Calculated properties

formula  space group  system  functional  remark  greatest distance moved by any host atom [Å]
Si6CGe5  C222, orthorhombic  neutral native Ge interstitial (Ge_i), 24-atom host supercell  DFT (r2SCAN)  -  1.347
FeCr2O4  Cmcm  neutral H interstitial, 42-atom cell  DFT (PBEsol)  -  0.308
PbB2O3F2  P31m, trigonal  neutral Cu interstitial (Cu_i), 24-atom host supercell  r²SCAN+rVV10  -  0.685
Sc2MnPt9 intermetallic  P4/mmm, tetragonal  neutral N interstitial (N_i), 24-atom host supercell  DFT (PBEsol)  -  0.131
ordered Mg0.2Cd0.2Zn0.6O  Cm, monoclinic  neutral native Mg interstitial (Mg_i), 30-atom host supercell  DFT (r2SCAN)  -  0.898
MgC2O4 (magnesium oxalate)  P21/c, monoclinic  neutral Cu interstitial (Cu_i), 28-atom host supercell  DFT (r2SCAN)  -  0.281
Ga3AlN2As2  Cm  neutral As-on-Ga antisite (site 2 of 3), 32-atom cell  DFT (r2SCAN)  -  0.423
ordered Sn0.4375Ge0.125Si0.4375  P2, monoclinic  neutral Sn vacancy (V_Sn) (site 1 of 5), 32-atom host supercell  DFT (r2SCAN)  -  2.252
PbPtAsO6  P312, trigonal  neutral H interstitial (H_i), 27-atom host supercell  DFT (r2SCAN)  -  0.253
ordered Ga0.625Al0.375P0.375As0.625  P3m1, trigonal  neutral native Ga interstitial (Ga_i), 48-atom host supercell  DFT (r2SCAN)  -  0.115
Sr2Au3CuGa4 intermetallic  C222, orthorhombic  neutral N interstitial (N_i), 30-atom host supercell  DFT (r2SCAN)  -  0.396
Ca2PbI6  P-31m  neutral H interstitial, 27-atom cell  r²SCAN+D3(BJ)  -  0.193
Al2Ga3BAs6  P3m1, trigonal  neutral F interstitial (F_i), 48-atom host supercell  DFT (r2SCAN)  -  0.838
AlGa5As2Sb4  Pmm2, orthorhombic  neutral H interstitial (H_i), 24-atom host supercell  DFT (r2SCAN)  -  0.436
Ti5Pd  P4/mmm  neutral Ti interstitial, 24-atom cell  DFT (r2SCAN)  -  2.114
MnSb4Se7  C2/m, monoclinic  neutral Cu interstitial (Cu_i), 36-atom host supercell  DFT (r2SCAN)  not the ground state  0.454